Calculations on Ta2Se3 (P2_1/m) (-2% biaxial strain in the (010) plane) with PET-OMat-S (machine-learned potential) yield a strain energy Es of 7.878 meV atom⁻¹ and a mean in-plane normal stress in the tension-positive convention of -3.248 GPa.
Calculations on Ba2GaNbO6 (Fm-3m) (+1.5% biaxial strain in the (111) plane) with CHGNet 0.3.0 (machine-learned potential) yield a strain energy Es of 4.946 meV atom⁻¹ and a mean in-plane normal stress in the tension-positive convention of 3.831 GPa.
Calculations on monoclinic aluminum niobate (+3% uniaxial strain along [010], other dimensions held) with DFT-PBEsol yield a strain energy Es of 10.56 meV atom⁻¹ and a uniaxial stress (tension positive) of 9.252 GPa.
With DFT-r2SCAN, we obtain for K2Na2TiTe4 (C222) (-1% biaxial strain in the (100) plane) a strain energy Es of 0.387 meV atom⁻¹ and a mean in-plane normal stress in the tension-positive convention of -0.153 GPa.
With PET-OMat-S (machine-learned potential), we obtain for Ag2BaGeSSe3 (P1) (-2% uniaxial strain along [100]) a strain energy Es of 1.266 meV atom⁻¹ and a uniaxial stress (tension positive) of -0.750 GPa.
With PET-OMAD-S (machine-learned potential), we obtain for In2LiNaTe4 (I-4) (+3% shear strain between [001] and [100]) a strain energy Es of 0.829 meV atom⁻¹ and a shear stress τ of 0.233 GPa.
Calculations on ZrMgTeO6 (P312) (+1% biaxial strain in the (11-20) plane) with DFT-r2SCAN yield a strain energy Es of 1.362 meV atom⁻¹ and a mean in-plane normal stress in the tension-positive convention of 1.768 GPa.
With DFT-PBEsol, we obtain for BiAgSrBa (F-43m) (+1.5% biaxial strain in the (111) plane) a strain energy Es of 2.860 meV atom⁻¹ and a mean in-plane normal stress in the tension-positive convention of 0.904 GPa.
With DFT-r2SCAN, we obtain for InHg2AgS4 (I-42m) (+1% uniaxial strain along [001]) a strain energy Es of 0.195 meV atom⁻¹ and a uniaxial stress (tension positive) of 0.240 GPa.
Calculations on MgZnO2 (R3m) (-1.5% biaxial strain in the (0001) plane, other dimensions held) with rigid-ion Morse (force field) yield a strain energy Es of 5.400 meV atom⁻¹ and a mean in-plane normal stress in the tension-positive convention of -5.031 GPa.
With rVV10, we obtain for molybdenum trioxide-II (P2_1/m) (+1.5% uniaxial strain along [001], other dimensions held) a strain energy Es of 0.372 meV atom⁻¹ and a uniaxial stress (tension positive) of 0.570 GPa.
Calculations on Sn3Si2 (Imm2) (-1% uniaxial strain along [010]) with SevenNet-l3i5 (machine-learned potential) yield a strain energy Es of 0.525 meV atom⁻¹ and a uniaxial stress (tension positive) of -0.579 GPa.
With HSE06+D3(BJ), we obtain for TiMoS2Te2 (P3m1) (+4.5% shear strain between [11-20] and [0001]) a strain energy Es of 2.337 meV atom⁻¹ and a shear stress τ of 0.715 GPa.
With DFT-PBEsol, we obtain for TiAuGa (F-43m) (-3.6% biaxial strain in the (001) plane) a strain energy Es of 20.52 meV atom⁻¹ and a mean in-plane normal stress in the tension-positive convention of -4.936 GPa.
Calculations on pyrite-type platinum diantimonide (Pa-3) (-0.75% biaxial strain in the (001) plane) with DFT-HSE06 yield a strain energy Es of 2.330 meV atom⁻¹ and a mean in-plane normal stress in the tension-positive convention of -2.254 GPa.
Calculations on Al2Ru (Fddd) (+1% biaxial strain in the (100) plane) with rev-vdW-DF2 yield a strain energy Es of 3.181 meV atom⁻¹ and a mean in-plane normal stress in the tension-positive convention of 3.566 GPa.
With DFT (LDA), we obtain for barium trisulfide (Aea2) (-1.2% uniaxial strain along [010]) a strain energy Es of 0.478 meV atom⁻¹ and a uniaxial stress (tension positive) of -0.452 GPa.
Calculations on rock-salt CaSe (Fm-3m) (+0.5% uniaxial strain along [111]) with DFT (LDA) yield a strain energy Es of 0.137 meV atom⁻¹ and a uniaxial stress (tension positive) of 0.376 GPa.
With PET-OMat-S (machine-learned potential), we obtain for CuZn2 (P4/nmm) (-3.6% biaxial strain in the (001) plane) a strain energy Es of 2.363 meV atom⁻¹ and a mean in-plane normal stress in the tension-positive convention of -0.915 GPa.
Calculations on CdHfN2 (R-3m) (+1.6% biaxial strain in the (0001) plane, other dimensions held) with SCAN+rVV10 yield a strain energy Es of 9.511 meV atom⁻¹ and a mean in-plane normal stress in the tension-positive convention of 8.178 GPa.
With DFT-PBEsol, we obtain for monoclinic gallium(III) sulfide (-1.2% biaxial strain in the (001) plane) a strain energy Es of 1.422 meV atom⁻¹ and a mean in-plane normal stress in the tension-positive convention of -0.935 GPa.
Calculations on CaSrS2 (P4/mmm) (+1.5% biaxial strain in the (001) plane) with WC yield a strain energy Es of 4.284 meV atom⁻¹ and a mean in-plane normal stress in the tension-positive convention of 1.967 GPa.
With BEEF-vdW, we obtain for Cd4Zn2SeTe5 (P3m1) (+3% biaxial strain in the (0001) plane, other dimensions held) a strain energy Es of 13.17 meV atom⁻¹ and a mean in-plane normal stress in the tension-positive convention of 2.124 GPa.
With r2SCAN+D3(BJ)+SOC, we obtain for bismuth oxysulfide (Pnnm) (+1% uniaxial strain along [001]) a strain energy Es of 0.697 meV atom⁻¹ and a uniaxial stress (tension positive) of 1.248 GPa.